crystal; theory; phosphorus-hydrogen distance in the activated complex (bond being broken) [Å]; rigid-slab imaginary frequency at the first-order saddle point, given as a positive number [cm⁻¹]; total net Bader charge of the adsorbed species in the TS geometry [e]; zero-point vibrational energy correction to the forward reaction barrier [eV]
the reaction PH3* → PH2* + H* on Mo/Si-terminated tetragonal MoSi2(110); rev-vdW-DF2; 1.63; 66; -0.21; -0.08